Computed values

fluorite-type PtAl2 in Fm-3m, neutral point defect V_Al, 48-atom supercell, Pt-rich conditions by PBE → E_form 0.98 eV
(11-20)-oriented ferroelectric LiTaO3 surface in R3c, d_slab = 5.1 Å by PBEsol → E_vac − E_CBM 2.45 eV
hexagonal YPdAl by r2SCAN+rVV10 → E_form -0.91 eV/atom
SiGe3N4O2 in P1 by MACE-MPA-0 (machine-learned potential) → incompressibility 95 GPa
NaMnO2 in P2/c, point defect Pb_Na, 1 out of 8 by AM05+U (remark: doubtful: the moment doesn't fit the electron count, so bands are partly filled on this k-mesh) → total magnetization of the cell 0.641 Bohr magnetons, highest spin magnetic moment among all atomic sites 4.219 Bohr magnetons
HfZr2VN4 in Cmmm by PBEsol → density of states N(E) averaged over approximately EF ± 0.4 eV 0.385 states/eV per atom, near-EF spin polarization 2.28 %, highest spin magnetic moment among all atomic sites 0.950 Bohr magnetons, enthalpy of mixing ΔH_mix from the Cmmm end members Hf3VN4 and Zr3VN4 6.859 meV atom⁻¹
(100)-oriented Ag4TiS4 surface in I-42m, d_slab = 5.9 Å by PBEsol → surface energy 0.48 J m⁻²
rutile TiO2 in P42/mnm by MACE-MPA-0+D3(BJ) (machine-learned potential) → E_form -3.22 eV/atom; vs experimental value: formation enthalpy -912 kJ/mol (rutile, 298 K)